| compound | space group | functional | result |
|---|---|---|---|
| K1 Np1 Te2 | R3̄m | HSE06 | calculated band gap 1.18 eV |
| La3Au8Ge3 | C2/m | r2SCAN | mean Bader basin volume (La) 21.1 Å³; mean Bader basin volume (Au) 22.8 Å³; mean Bader basin volume (Ge) 17.6 Å³ |
| Cs2 I6 O18 Pt1 | R3̄ | r2SCAN | gap slope with pressure 26.2 meV/GPa; calculated gap slope with log volume -0.68 eV; calculated least direct gap slope with log volume -0.70 eV; hydrostatic bulk modulus 26.0 GPa |
| Ti3V3Pd2 | R32 | r2SCAN | resistivity times mean free path along worst axis 29.7 ×10⁻¹⁶ Ω m² |
| Au1 Ba6 In1 | R3̄ | r2SCAN | shear modulus 5.5 GPa; Young's modulus 14.2 GPa; Poisson ratio 0.29; density 4.07 g/cm³; hydrostatic bulk modulus 11.4 GPa; universal anisotropy index 0.42 |
| Ca1 F5 Ni1 | P2₁/c | r2SCAN+U | electron density of states mass 12 m_e; effective density of conduction states at 300 K 9.9e+20 per cm³; distance to the next conduction band of its spin 0.04 eV; hole mass 3.6 m_e; hole density of states mass 9.6 m_e; effective density of valence states at 300 K 7.5e+20 per cm³ |
| Ir2AgZn9 | P4/mmm | r2SCAN | interband ε2 (3 eV) 11; interband ε2 (5 eV) 7.2 |
| LaMgPd5P2 | P4/mmm | r2SCAN | field gradient Vzz (La) -4.75 ×10²¹ V/m²; field gradient's asymmetry (La) 0.00; quadrupole coupling size (La) 23.7 MHz; highest NQR line (La) 5.07 MHz; field gradient Vzz (Mg) 0.10 ×10²¹ V/m²; field gradient's asymmetry (Mg) 0.00 |